2H-SiC (hexagonal wurtzite as starting point) was studied in PBEsol, where its relative energy E_rel (reference: R3m structure) equals 3.06 meV atom⁻¹.

Within r2SCAN, FeInO3 [R32] is found to have a theoretical min. direct gap of 1.925 eV.

ordered Ba0.5Sr0.5ZrO3 [Pmm2] (external pressure of 3 GPa) was studied in PET-OMat-S (machine-learned potential), where its cell volume per atom equals 14.6 A^3/atom.

GaAl2BN4 [Pm] was studied in revPBE+D3(BJ) (remark: doubtful: it includes the strain energy of another functional's geometry), where its formation energy equals -0.99 eV/atom.

Within PBE+D3(BJ), a sheet of Bi4S3Te3 is found to have an electron affinity of 4.96 eV.

InPO4 [Pnma] was studied in r2SCAN, where its theoretical min. direct gap equals 3.846 eV.

ordered ZnTe0.25Se0.75 [R3m] was studied in Stillinger-Weber (force field), where its cell volume per atom equals 24.3 A^3/atom.

MgSiO3 [R3c] was studied in PBE, where its theoretical band gap equals 5.04 eV. In the lab, MgSiO3 (enstatite, Pbca) shows a band gap of 8.8 eV (300 K, normal-incidence specular reflectance).